According to r²SCAN+rVV10, WCl₅/AlN(101̄0), clean surface (associative (non-dissociative) adsorption at 1.08 nm⁻²) (remark: not checked against measurements; at best metastable, as a reacted form is lower in r2SCAN+rVV10) has an E_slab+ads − E_slab − E_ads,free of -5.72 eV. At the ωB97M-V//r²SCAN+rVV10 level, ZnEt2 adsorbed on bare amorphous Al2O3 (associative (non-dissociative) adsorption at 0.90 nm⁻²) (remark: not checked against measurements; one small patch, and a learned potential made the glass; at best metastable, as a reacted form is lower in r2SCAN+rVV10; a bond of the surface opens) shows an E_slab+ads − E_slab − E_ads,free of -1.48 eV. At the optB88-vdW//rev-vdW-DF2 level, CO(ads) on F-precovered Mo(110) with an F areal density of 10.7 × 10^14 cm⁻² (A = 1.12 nm²) (remark: the same calculation in rev-vdW-DF2 missed its lab check on clean surfaces; the layer rearranges into a higher form than its reference, and a lower one may exist; the layer has a lower arrangement that the search missed) shows a chemisorption or physisorption energy (negative if bound) of -1.50 eV and a shift in adsorption energy vs. the clean surface (positive if weaker) of 0.41 eV. At the rev-vdW-DF2 level, Si₂Cl₆ on Ni/Si-terminated NiSi(111) with 0.6 iPr-dad nm⁻² preadsorbed (1.54 nm² cell, iPr-dad: 1,4-diisopropyl-1,4-diazabutadiene) (remark: this method missed its lab check on clean surfaces) shows a chemisorption or physisorption energy (negative if bound) of -0.66 eV. According to rev-vdW-DF2//r²SCAN+rVV10, CO adsorbed on GaN(0001), Cl-terminated at θ = 3/4 with respect to top Ga (associative (non-dissociative) adsorption at 0.95 nm⁻²) (remark: not checked against measurements; distant slab atoms move, so it may depend on the cell's size; the slab has an unscreened polarization field) has an E_slab+ads − E_slab − E_ads,free of -0.08 eV. At the r²SCAN+rVV10//rev-vdW-DF2 level, NH3 adsorbed on Ir(111) precovered with 6.8 CN per nm² (1.03 nm² cell) (remark: the same calculation in rev-vdW-DF2 missed its lab check on clean surfaces; the search may have missed a lower arrangement of the layer) shows a chemisorption or physisorption energy (negative if bound) of -2.27 eV and a shift in adsorption energy vs. the clean surface (positive if weaker) of -0.80 eV. According to optB88-vdW//rev-vdW-DF2, SiHCl₃ on CO-precovered (5.7 nm⁻²) Ni-terminated δ-Ni₂Si(100), b<a<c (A = 1.05 nm²) (remark: the same calculation in rev-vdW-DF2 missed its lab check on clean surfaces; the layer rearranges into a higher form than its reference, and a lower one may exist; it may split as it lands) has a chemisorption or physisorption energy (negative if bound) of -0.69 eV. According to r²SCAN+rVV10//rev-vdW-DF2, adsorbed CH₃Cl on the Al-terminated ZrAl₃(110) slab in the D0₂₃ structure (remark: the same calculation in rev-vdW-DF2 missed its lab check) has a chemisorption or physisorption energy (negative if bound) of -0.38 eV and an energy of formation from CH₄(g), HCl(g) and H₂(g) of 0.56 eV. According to rev-vdW-DF2, RuO₄ on H-precovered (12.3 H/nm²) Ru/Si-terminated CsCl-type RuSi(110) (A = 0.97 nm²) (remark: this method missed its lab check on clean surfaces; the surface itself rearranges; the layer rearranges into a higher form than its reference, and a lower one may exist; an adsorbed state may be short-lived) has a chemisorption or physisorption energy (negative if bound) of -4.45 eV and a shift in adsorption energy vs. the clean surface (positive if weaker) of 0.29 eV. At the RPBE-D3//r²SCAN+rVV10 level, OH adsorbed on hydroxylated MgO(111), with 13.1 bridging OH per nm² (associative (non-dissociative) adsorption at 1.09 nm⁻²) (remark: not checked against measurements; the gap nearly closes, so it's sensitive to the cell and method) shows an E_slab+ads − E_slab − E_ads,free of -0.96 eV. According to r²SCAN+rVV10//rev-vdW-DF2, CH₄ on the Si-terminated (112) surface of tetragonal MoSi₂ bearing 6.5 CH₃ species per nm² (A = 1.24 nm²) (remark: the same calculation in rev-vdW-DF2 missed its lab check on clean surfaces; the surface itself rearranges; the layer has a lower arrangement that the search missed; may include a further rebuilding of the surface) has a chemisorption or physisorption energy (negative if bound) of -0.14 eV and a shift in adsorption energy vs. the clean surface (positive if weaker) of 0.01 eV. According to optB88-vdW//rev-vdW-DF2, CH3NCH2 adsorbed on Al-terminated Ni2Al3(10-11) (remark: the same calculation in rev-vdW-DF2 missed its lab check) has a chemisorption or physisorption energy (negative if bound) of -2.59 eV and an energy of formation from CH₄(g), NH₃(g) and H₂(g) of 0.45 eV. At the rev-vdW-DF2 level, RuH₂(PF₃)₄(ads) on O-precovered Ru(0001) with an O areal density of 7.5 × 10^14 cm⁻² (A = 1.59 nm²) (remark: this method missed its lab check on clean surfaces; an adsorbed state may be short-lived; it may split as it lands) shows a chemisorption or physisorption energy (negative if bound) of -1.06 eV. According to r²SCAN+rVV10//rev-vdW-DF2, AlCl₃/NiAl(100) (Al-terminated) (remark: the same calculation in rev-vdW-DF2 missed its lab check) has a chemisorption or physisorption energy (negative if bound) of -2.91 eV and a formation energy, ΔE_form, using solid Al, HCl gas and H₂ gas as references of -6.03 eV. According to optB88-vdW//rev-vdW-DF2, the SiCl₄/CoSi(100) adsorption system (Co/Si-terminated, precovered with 13.7 Si atoms nm⁻²) (A = 1.17 nm²) (remark: the same calculation in rev-vdW-DF2 missed its lab check on clean surfaces) has a chemisorption or physisorption energy (negative if bound) of -0.55 eV. According to RPBE-D3//r²SCAN+rVV10, NO on Si(110) terminated by one H atom per surface Si atom (associative (non-dissociative) adsorption at 0.80 nm⁻²) (remark: not checked against measurements; at best metastable, as a reacted form is lower in r2SCAN+rVV10) has an E_slab+ads − E_slab − E_ads,free of -0.11 eV. According to rev-vdW-DF2//r²SCAN+rVV10, XeF2 adsorbed on α-cristobalite SiO2(101) with 4.9 F per nm² (coverage 0.61 per nm², intact) (remark: not checked against measurements) has an E_slab+ads − E_slab − E_ads,free of -0.28 eV. At the ωB97M-V//r²SCAN+rVV10 level, SiHMe3 adsorbed on aminated monoclinic HfO2(001), with 3.8 bridging NH2 and 3.8 bridging OH per nm² (associative (non-dissociative) adsorption at 0.95 nm⁻²) (remark: not checked against measurements; the surface is metastable, as it has a lower form) shows an E_slab+ads − E_slab − E_ads,free of -0.65 eV. At the rev-vdW-DF2 level, RuCl₄ adsorbed on aluminum-terminated RuAl(100) after deposition of 14.9 at./nm² of aluminum (A = 1.07 nm²) (remark: this method missed its lab check on clean surfaces; an adsorbed state may be short-lived; the layer is metastable) shows a chemisorption or physisorption energy (negative if bound) of -5.81 eV and a shift in adsorption energy vs. the clean surface (positive if weaker) of 1.03 eV. According to r²SCAN+rVV10//rev-vdW-DF2, (CH3)3CNH2 adsorbed on Rh(111) precovered with 7.9 CO per nm² (1.01 nm² cell) (remark: the same calculation in rev-vdW-DF2 missed its lab check on clean surfaces; the slab's lower magnetic state isn't used) has a chemisorption or physisorption energy (negative if bound) of -2.17 eV and a shift in adsorption energy vs. the clean surface (positive if weaker) of -0.50 eV. According to RPBE-D3//r²SCAN+rVV10, a substrate-free MoS₂ monolayer with sulfur vacancies on 1/16 of its top-face S sites and adsorbed WCl₅ (associative (non-dissociative) adsorption at 0.72 nm⁻²) (remark: not checked against measurements; at best metastable, as a reacted form is lower in r2SCAN+rVV10) has an E_slab+ads − E_slab − E_ads,free of -0.67 eV. At the rev-vdW-DF2 level, CH₃ on Si-terminated tetragonal WSi₂(112) with 18.5 preadsorbed W atoms per nm² (A = 1.24 nm²) (remark: this method missed its lab check on clean surfaces; the layer is metastable) shows a chemisorption or physisorption energy (negative if bound) of -3.15 eV and a shift in adsorption energy vs. the clean surface (positive if weaker) of -0.25 eV. According to r²SCAN+rVV10, RuO₄/Cu(100), clean surface (associative (non-dissociative) adsorption at 0.99 nm⁻²) (remark: this method missed its lab check) has an E_slab+ads − E_slab − E_ads,free of -3.67 eV. At the rev-vdW-DF2 level, TEGa adsorbed on the pristine Al(111) surface (associative (non-dissociative) adsorption at 0.91 nm⁻²) (remark: the same calculation in r2SCAN+rVV10 missed its lab check; at best metastable, as a reacted form is lower in r2SCAN+rVV10) shows an E_slab+ads − E_slab − E_ads,free of -0.77 eV. At the r²SCAN+rVV10//rev-vdW-DF2 level, Al(CH₃)₂I on Al/Cu-terminated η2-CuAl(001) (axis setting b < c < a) (remark: the same calculation in rev-vdW-DF2 missed its lab check) shows a chemisorption or physisorption energy (negative if bound) of -1.89 eV and a formation energy (reference phases: Al(s), CH₄(g), HI(g), H₂(g)) of -1.56 eV. At the optB88-vdW//rev-vdW-DF2 level, SiHCl₃ adsorbed on the Si-terminated (011) surface of MnP-type RhSi (axes b < a < c) with 10.1 F per nm² adsorbed beforehand (A = 1.58 nm²) (remark: the same calculation in rev-vdW-DF2 missed its lab check on clean surfaces; the surface itself rearranges; the layer rearranges into a lower form than its reference; may include a further rebuilding of the surface) shows a chemisorption or physisorption energy (negative if bound) of -0.63 eV. At the RPBE-D3//r²SCAN+rVV10 level, acetic acid adsorbed on InP(100)-(2×2), ending in P dimers with one H each (associative (non-dissociative) adsorption at 0.72 nm⁻²) (remark: not checked against measurements) shows an E_slab+ads − E_slab − E_ads,free of -0.64 eV. According to RPBE-D3//r²SCAN+rVV10, MoO₂Cl₂ adsorption on the bare tetragonal-phase SrTiO₃(001) slab, TiO₂ termination (associative (non-dissociative) adsorption at 0.83 nm⁻²) (remark: not checked against measurements; the real surface's reconstruction is left out; at best metastable, as a reacted form is lower in r2SCAN+rVV10) has an E_slab+ads − E_slab − E_ads,free of -2.35 eV. According to rev-vdW-DF2, PH3 adsorbed on bare IrO2(110) (coverage 0.83 per nm², intact) (remark: the same calculation in r2SCAN+rVV10 missed its lab check; the thin slab distorts; at best metastable, as a reacted form is lower in r2SCAN+rVV10) has an E_slab+ads − E_slab − E_ads,free of -2.45 eV. At the r²SCAN+rVV10//rev-vdW-DF2 level, Si2H6 adsorbed on Si-terminated PtSi(011) (axes b < a < c) precovered with 6.3 Cl per nm² (1.58 nm² cell) (remark: the same calculation in rev-vdW-DF2 missed its lab check on clean surfaces) shows a chemisorption or physisorption energy (negative if bound) of -0.28 eV and a shift in adsorption energy vs. the clean surface (positive if weaker) of 0.09 eV. According to RPBE//rev-vdW-DF2, atomically adsorbed iodine on Br-covered NbSi₂(101̄2) (Si-terminated, initial Br coverage 6.5 per nm²) (A = 1.53 nm²) (remark: the same calculation in rev-vdW-DF2 missed its lab check on clean surfaces; the surface itself rearranges) has a chemisorption or physisorption energy (negative if bound) of -1.12 eV and a shift in adsorption energy vs. the clean surface (positive if weaker) of 1.13 eV. According to vdW-DF2, θ-TaN(0001) with a full layer of NH in the next N sites and adsorbed Si₂Cl₆ (associative (non-dissociative) adsorption at 1.12 nm⁻²) (remark: not checked against measurements; an idealized termination) has an E_slab+ads − E_slab − E_ads,free of -0.52 eV.